Cp adsorbed on Si-terminated TaSi2(10-12) precovered with 15.7 Si per nm², cell cross-section 1.53 nm^2
functional: RPBE//rev-vdW-DF2
remark: the same calculation in rev-vdW-DF2 missed its lab check on clean surfaces; the layer has a lower arrangement that the search missed; the layer is metastable
formation energy relative to CH4(g) and H2(g): 6.24 eV
change in E_ads with respect to the pristine surface (positive = less strongly bound): -0.40 eV

CuCl(110), reaction Cu* + Cl* + 2 PEt3(g) → Cu vacancy + CuCl(PEt3)2(g) at a top Cu atom (originally bonded to 3 Cl), 1.60 nm^2 surface supercell
functional: rev-vdW-DF2//r2SCAN+rVV10
remark: not checked against measurements; the whole slab distorted, so it may not be the real surface
net reaction energy per atom removed: -0.72 eV

interstitial O near the interface of amorphous HfO2 on amorphous InGaZnO4, 0.0 Å into the amorphous HfO2 from interface 1, bonded to 2 O at charge +2, bonded to 1 Ga + 1 Hf + 1 Zn at charge -2
functional: HISS
remark: one site in one model; one charge is only metastable; the glass itself may hold the carrier; includes a wider rearrangement of the stack; the defect moves or rebonds away from this site; not converged with the cell's size; its depth differs with its charge; the same calculation in HSE06 missed its lab check
(-1/-2) charge transition level above the VBM of amorphous InGaZnO4: 0.15 eV

rutile GeO2 (P42/mnm), Rh on Ge's site, charge 0, spin 1/2, about D2h symmetry, nucleus: Ge with 6 O at 1.88 to 1.91 Å, 3.44 Å from the atom with the most spin, mean of 4 alike
functional: DD-PBE0 on HSE06 geometries
nuclear quadrupole coupling constant CQ of ⁷³Ge: 15.7 MHz
integrated spin magnetization in the atom's Voronoi volume: 0.000 electrons

diamond-cubic Ge (Fd-3m), N on Ge's site next to Sn on Ge's site, in its lowest form at each charge
functional: HSE06
lowest eigenvalue of the elastic dipole tensor in charge state 0 (positive for lattice expansion): -6.1 eV
P2 (q = 0), elastic dipole tensor eigenvalue with P1 ≤ P2 ≤ P3 (positive for expansion): -5.8 eV
highest principal component of the elastic dipole tensor, P_max (charge state 0, positive for expansion of the host): -5.8 eV

reaction Cu(hfac)(cod)* → Cu(cyclo[CCH2CH2CHCHCH2CH2CH])(hfac)* + H* on Al-terminated θ-CuAl2(001), cod: 1,5-cyclooctadiene, hfac: hexafluoroacetylacetonate
functional: harmonic transition-state theory on RPBE//rev-vdW-DF2
remark: a lower path, on which other bonds change too, may exist; it probably has a faster way to split
log10 γ at 300 °C, γ = reaction probability per gas-surface collision: -12.0

C_O-H complex near the a-HfO2/a-InGa3Zn2O8 interface, d_int = 6.8 Å (in a-InGa3Zn2O8, from interface #2)
functional: r2SCAN
remark: one site in one model; shallow levels aren't counted; the passivant doesn't stay bonded at the defect; includes a wider rearrangement of the stack
stable charge state across the a-InGa3Zn2O8 band gap: 7 e

HN(CH3)2/D0_23-ZrAl3(110) (Al-terminated)
functional: r2SCAN+rVV10//rev-vdW-DF2
remark: the same calculation in rev-vdW-DF2 missed its lab check
ΔE_ads (negative for stable adsorption): -1.35 eV
formation energy E_f with respect to gaseous CH4, NH3 and H2: 0.76 eV